DFT results

crystal & space group & theory & remark & formation energy [eV per atom] \\
\hline
WTaTiC3 & P-6 & r²SCAN & - & -0.21 \\
tetragonal AgCs3Br2 & #139 & r²SCAN & - & -1.35 \\
trigonal GaIn2La3 & #164 & r2SCAN+SOC & - & -0.63 \\
orthorhombic Al2MgBaSi & #44 & SCAN+rVV10 & doubtful: it includes the strain energy of another functional's geometry & -0.30 \\
monoclinic BaAuNaSe2 & #13 & optPBE-vdW & - & -1.28 \\
orthorhombic AgLaSrSSe2 & #63 & PET-OMAD-S (machine-learned potential) & - & -1.57 \\
orthorhombic VK3S2Se2 & #35 & SevenNet-0 (machine-learned potential) & - & -1.08 \\
Au6AgPd & Cmmm & r²SCAN & - & -0.08 \\
monoclinic HgSn2Pb2S5 & #8 & HSE & - & -0.41 \\
monoclinic AlInBAs3 & #8 & AM05 & doubtful: it includes the strain energy of another functional's geometry & -0.06 \\
monoclinic Ga4Co6VMn & #12 & MACE-MPA-0 (machine-learned potential) & - & -0.25 \\
tetragonal Ni4W & #139 & r²SCAN & - & 0.09 \\
trigonal GaIn3B2As6 & #156 & WC & doubtful: it includes the strain energy of another functional's geometry & 0.13 \\
triclinic In2Sr2Si2PN5 & #1 & vdW-DF2 & doubtful: it includes the strain energy of another functional's geometry & -0.71 \\
tetragonal HgZnS2 & #122 & GGA-PBEsol & - & -0.51 \\
monoclinic SnMgLi2S4 & #10 & r2SCAN+SOC & doubtful: it includes the strain energy of another functional's geometry & -1.21 \\
tetragonal SrPt2GeAl & #119 & HSE & - & -0.93 \\
rhombohedral InY2P & #166 & SevenNet-l3i5 (machine-learned potential) & - & -1.02 \\
monoclinic Sn2Ge3Se2Te3 & #8 & PET-OMat-S (machine-learned potential) & - & -0.21 \\
rhombohedral B12SiC & #160 & HSE & - & 0.03 \\
cubic WZr & #227 & HSE & - & 0.24 \\
CsScGeBr6 & P312 & r²SCAN & - & -1.66 \\
trigonal NaKTeBr6 & #149 & DFT-LDA & - & -1.23 \\
rhombohedral CdLi4N2 & #166 & RPA@r2SCAN & - & -0.33 \\